Computed values

1. pseudomorphic vanadium on gold (110): rev-vdW-DF2 (remark: the same calculation in r2SCAN+rVV10 missed its lab check on wetting; a layer relaxed to another structure in this method) energy per atom to add monolayer 2 from the unstrained bulk metal 0.44 eV, energy per atom to add monolayer 3 from the unstrained bulk metal -0.14 eV
2. amorphous In-Zn oxide (In:Zn = 1:3), O atom (bonded to 4 Zn; 3.18 Å from the defect) at an O vacancy holding one H (charge +1; as H on metal; the missing O was bonded to 1 In and 3 Zn; nearest metals Zn at 1.9 Å, Zn at 1.9 Å, Zn at 2.5 Å, In at 2.7 Å and In at 3.3 Å): LAK on r2SCAN geometries (remark: such values missed their lab check; a learned potential made the glass; the structure isn't a minimum in HSE06) quadrupole coupling C_Q of ¹⁷O 2.48 MHz
3. aqueous-phase Si-C bond scission by acidic hydrolysis (H3O⁺) in the Si(OH)3-CH2SiH3 cluster model of SiC or SiCO, 3 further explicit waters, etchant at 1 mol/L, dissociative path: ωB97M-V/C-PCM//B3LYP-D4 (remark: this method missed its lab check; no saddle was found, so a constrained structure stands in for it; probably too high, as the hydronium must stay beside the bond) Gibbs energy of the fourth transition state relative to the separated reactants (Si-O forms, 25 °C) 119.6 kJ/mol
4. methylated amorphous SiO2 with 2.8 Si-CH3/nm² and 1.4 OH/nm² (model of SiOCH), reaction OH* + BuPO3H2 → O2P(OH)Bu* + H2O (BuPO3H2 = butylphosphonic acid), 1.45 nm² cell, gas at 10 Pa: transition-state theory on r2SCAN+rVV10 (remark: this method missed its lab check on sticking probabilities; one patch of a glass that a learned potential made; the slab may have a lower form) Arrhenius activation energy of the reaction from the adsorbed state (250 °C) 0.79 eV, log10 of the prefactor of the reaction from the adsorbed state in s⁻¹ (250 °C) 11.7, log10 of the rate constant of the reaction from the adsorbed state in s⁻¹ (250 °C) 4.1, log10 of the reverse rate constant in s⁻¹ (250 °C) 7.9, log10 of the reaction probability per collision (250 °C) -3.8
5. net deposition reaction 2IrF6(g) + 15AlH(CH3)2(g) = Ir2Al9(s) + 6Al(CH3)F2(g) + 9CH3(g) + 15CH4(g): RPBE//rev-vdW-DF2 (remark: this method missed its lab check, putting depositions too far uphill) electronic reaction energy -34.72 eV, reaction free energy with each gas at 1 bar (200 °C) -39.43 eV, reaction free energy with each gas at 1 bar (300 °C) -40.58 eV, reaction free energy with each gas at 1 bar (400 °C) -41.67 eV
6. the transition state of the gas-phase addition MoO2Br2 + N2H4 → MoO(NH2NH)(OH)Br2, singlet path: ωB97X-D3(BJ) magnitude of the imaginary frequency 1529 cm-1, total Hirshfeld charge on the first reactant's atoms -0.21 e
7. amorphous In-Ga-O with In:Ga = 1:5, O atom (bonded to 1 In and 2 Ga at 1.85 to 2.13 Å) (the highest in coupling of 3 such), defect-free, quenched sample 2: r2SCAN with semicore states (remark: such values missed their lab check; a learned potential made the glass) quadrupole coupling C_Q of ¹⁷O 5.86 MHz
8. Rh (Fm-3m, no. 225), free-standing [100] nanowire (d = 0.83 nm), 15 atoms per repeat, 300 K, current along the wire: DFT (r2SCAN) (remark: not checked against measurements; magnetic here, unlike the bulk, perhaps spuriously; functionals differ widely on its moments; a lower magnetic state may have been missed) ballistic conductance 7.07 G₀, ballistic conductance per cross-sectional area 1.01 ×10¹⁵ S/m², ratio to the bulk's ballistic conductance per area 0.424, ratio to the bulk's conductivity (at the same constant relaxation time) 0.273, share of the ballistic conductance in the majority spin channel 44 %
9. the gas-phase reaction Mg(tBu)Cl → MgCl + tBu: r2SCAN-D4//PBE0-D3(BJ) (remark: not checked against measurements) bond dissociation enthalpy at 298 K 166.0 kJ/mol
10. diamond cubic Si (Fd-3m), Cu on Si's site, charge -2, spin 1/2, about Cs symmetry, nucleus: Si with 1 Cu at 2.31 Å and 3 Si at 2.34 to 2.37 Å, with the most spin: hybrid DFT (HSE06) (remark: the isotropic part lacks core polarization) principal ²⁹Si hyperfine value (smallest in size) -216 MHz, principal ²⁹Si hyperfine value (middle in size) -218 MHz, principal ²⁹Si hyperfine value (largest in size) -301 MHz
11. gas-phase reaction SiHMe3 → SiMe2 + CH4: PBE0-D3(BJ) magnitude of the transition state's imaginary frequency 1211 cm-1, Si-H distance in the transition state (breaking bond) 1.523 Å, Si-C distance in the transition state (breaking bond) 2.229 Å, C-H distance in the transition state (forming bond) 1.485 Å
12. Ti occupying a single Si vacancy 3.1 Å below the δ-Ni2Si(100) surface with Ni termination, axes b < a < c: BEEF-vdW on rescaled rev-vdW-DF2 geometries (remark: the same calculation in rev-vdW-DF2 missed its lab check on pure metals; the clean slab may be magnetic) substitution energy (Ti taken from solid Ti, Si returned to solid Si) 0.62 eV
13. the reaction SiF* + H* → HF* + Si* on Si-terminated PtSi(011) (axes b < a < c): r2SCAN+rVV10//rev-vdW-DF2 (remark: not checked against measurements) reaction energy (each species adsorbed separately) 2.09 eV
14. gaseous Ni(OAc)2, name: bis(acetato)nickel: B2GP-PLYP-D3(BJ)//ωB97X-D3(BJ) (remark: not checked against measurements; a ground state's spin is unsure; spin-contaminated; an electronic state is unsure) adiabatic ionization energy 9.05 eV
15. bimolecular oxidative-addition reaction between Ru(C6H6)(g) and CH3OH(g) producing RuH(C6H6)(CH3O)(g): r2SCAN-D4//ωB97X-D3(BJ) (ωB97X-V for some structures) (remark: the same calculation in ωB97M-V missed its lab check on activation energies) activation enthalpy at 298 K (from separated reactants, singlet path) -34.2 kJ/mol
16. Si substituting for one W atom at a depth of 4.4 Å in W(110): r2SCAN+rVV10 on rescaled rev-vdW-DF2 geometries (remark: the same calculation in rev-vdW-DF2 missed its lab check on pure metals) substitution energy (Si taken from solid Si, W returned to solid W) 0.53 eV
17. a free-standing (110) film of 4 cation layers cut from non-polar orthorhombic (Pbcn) Hf0.5Zr0.5O2, indexed on a 5.0 × 5.7 × 5.2 Å cell, Hf and Zr in alternate planes, bare: r2SCAN+rVV10 (remark: not checked against measurements; the k-mesh can miss a band edge) electron affinity (from the bulk band edge, mean of both faces) 1.73 eV
18. a-MoO3 surface (4.1 OH nm⁻²) representing the native oxide of molybdenum, reaction [C4H9O3P]H* + MoO2Cl2 → [C4H9O3P]MoO2Cl* + HCl at a full inhibitor layer of butylphosphonic acid (bound by BuPO3H2 + OH* → PC4H10O3* + H2O; 3.4 per nm²), less one molecule per cell,, 1.46 nm² cell: rev-vdW-DF2//r2SCAN+rVV10 (remark: not checked against measurements; one patch of a glass that a learned potential made; the reference layer relaxed to a lower form) reaction energy (from the separated reactants to the adsorbed products) -0.39 eV
19. Si–O bond-breaking step in the wet etching of SiO2 (modeled by the Si(OSiH3)2(OH)-OSiH3 cluster) by aqueous HF with H3PO4, 3 further explicit waters, etchant at 1 mol/L, its parts already together, associative path: ωB97M-V/SMD//B3LYP-D4 (remark: this method missed its lab check) Gibbs energy of the reactant complex relative to the separated reactants (25 °C) 35.5 kJ/mol, Gibbs energy of the first transition state relative to the separated reactants (Si-F forms, 25 °C) 61.4 kJ/mol, Gibbs energy of the first intermediate relative to the separated reactants (adduct, 25 °C) 46.2 kJ/mol, Gibbs energy of the second intermediate relative to the separated reactants (adduct, 25 °C) 38.0 kJ/mol, Gibbs energy of the third transition state relative to the separated reactants (Si-O breaks, 25 °C) 40.4 kJ/mol, Gibbs energy of the product complex relative to the separated reactants (25 °C) 21.7 kJ/mol
20. a-In–Ga–Zn–O with cation ratio In:Ga:Zn = 1:3:6, Ga atom (bonded to 4 O at 1.76 to 1.96 Å), defect-free, quenched sample 1: DFT (r2SCAN) (remark: such values missed their lab check; a learned potential made the glass) quadrupole coupling C_Q of ⁷¹Ga -33.2 MHz, field-gradient asymmetry η 0.56
21. the aqueous equilibrium [Cu(H2O)6]²⁺ + NH2OH ⇌ [Cu(NH2OH)(H2O)5]²⁺ + H2O, ligand, in any protonation state: hydroxylamine: r2SCAN-D4/SMD//B3LYP-D4 with 12 explicit outer waters (remark: the same calculation in ωB97M-V/SMD missed its lab check; the method's mean absolute error on like measurements is 1.9 log units) log10 of the binding constant at 25 °C 5.8
22. isolated Sc⁰–As⁰ atom pair, lowest electronic state found: scalar-relativistic r2SCAN highest occupied orbital energy (2 Å apart) -4.35 eV, highest occupied orbital energy (2.2 Å apart) -4.41 eV
23. amorphous Al2O3 with 7.2 OH per nm², reaction CH3O3S* + H2 → MeSO3H + H* at a full inhibitor layer of methanesulfonic acid (bound by MeSO3H + OH* → CH3SO3* + H2O; 3.6 per nm²), 1.11 nm² cell: r2SCAN+rVV10 (remark: one patch of a glass that a learned potential made; the reference surface relaxed to a lower form; the slab has a lower form) length of the new H-Al bond in the product 1.60 Å
24. gaseous Ta(NtBu)F2, name: (tert-butylimido)difluorotantalum: PBE0-D3(BJ)//ωB97X-D3(BJ) (remark: not checked against measurements) vertical ionization energy 8.38 eV, adiabatic ionization energy 7.82 eV, vertical electron affinity 1.27 eV, adiabatic electron affinity 1.30 eV, anion vertical detachment energy 1.38 eV
25. Al3Sc (Pm-3m, no. 221), substitutional Pd solute on the Sc site at a coherent (111) twin boundary, a mirror twin: RPBE on rescaled r2SCAN geometries (VASP) (remark: not checked against measurements; the reference site may not be converged; a lower structure may be missing) segregation energy (on the site nearest the fault plane, negative if bound) -0.054 eV, segregation energy (on the lowest site near the fault, negative if bound) -0.202 eV
26. a-In–Ga–Zn–O with cation ratio In:Ga:Zn = 2:2:1, O atom (neighbours Ga at 1.89 Å (which has 5 O), In at 2.06 Å (6 O), In at 2.25 Å (5 O)), defect-free, quenched sample 6: DFT (r2SCAN) (remark: not checked against measurements; a learned potential made the glass) initial-state O 1s binding-energy shift (relative to its element's mean in the defect-free film) -0.10 eV
27. bare Co(0001), reaction Ru(EtCp)2 → Ru(EtCp)* + EtCp* (Ru(EtCp)2 = bis(ethylcyclopentadienyl)ruthenium) at a full inhibitor layer of butanethiol (bound by BuSH → C4H9S* + ½ H2; 6.1 per nm²), less one molecule per cell,, 1.47 nm² cell, gas at 10 Pa: transition-state theory on r2SCAN+rVV10 (remark: not checked against measurements; a structure isn't fully relaxed; a surface atom is drawn up, over an unknown barrier; an inhibitor lifts off the surface, over an unknown barrier; from a constrained structure, not a true saddle; includes a rearrangement of the surface; the inhibitors move aside, over an unknown barrier; with estimated vibrations) log10 of the prefactor of the reaction from the adsorbed state in s⁻¹ (250 °C) 13.1, log10 of the rate constant of the reaction from the adsorbed state in s⁻¹ (250 °C) -33.4
28. monoclinic HfO2, (In_Hf–Si_Hf) defect complex, charge -1, C1 symmetry, local vibrational mode: the 2nd highest of 2, mainly a stretch of O-Si: PBEsol at r2SCAN's lattice (remark: its lab check passed, but had no case like this; may lie within the host's longitudinal optical band) harmonic wavenumber 831 cm-1
29. CoAl (Pm-3m), free-standing 2.96 nm thick (100) film, 21 atomic layers, both faces Al-terminated: RPBE on rescaled PBEsol geometries density of states at the Fermi level 0.376 states/(eV atom)
30. dissociation step *Ir(CH2CHCH2)2(CH2CCH2) → *Ir(CH2CHCH2)2 + *CH2CCH2 on the (111) facet of Ir: harmonic transition-state theory on RPBE//rev-vdW-DF2 (remark: only an estimate, as no saddle converged; further bonds break past the saddle) log10 of the forward rate constant in s⁻¹ (200 °C) 12.6, log10 of the forward rate constant in s⁻¹ (300 °C) 12.6, log10 of the forward rate constant in s⁻¹ (400 °C) 12.6, log10 of the backward rate constant in s⁻¹ (300 °C, per site at unit coverages) 8.0
31. acid hydrolysis of the Si–N bond in the silicon nitride cluster model Si(NHSiH3)2(NH2)-NH2 by H3O⁺ in aqueous solution, 3 further explicit waters, etchant at 1 mol/L, associative path: ωB97M-V/SMD//B3LYP-D4 (remark: this method missed its lab check) electronic energy of the fourth transition state relative to the separated reactants (Si-N breaks) -112.4 kJ/mol, electronic energy of the product complex relative to the separated reactants -184.8 kJ/mol
32. gas-phase reaction GaCl2(StBu) → GaCl2 + StBu: a collision-limit estimate on CCSD(T)//PBE0-D3(BJ) (remark: not checked against measurements) log10 of an upper bound on the high-pressure rate constant in s⁻¹ (200 °C) -17.0, log10 of an upper bound on the high-pressure rate constant in s⁻¹ (300 °C) -10.6, log10 of an upper bound on the high-pressure rate constant in s⁻¹ (400 °C) -6.1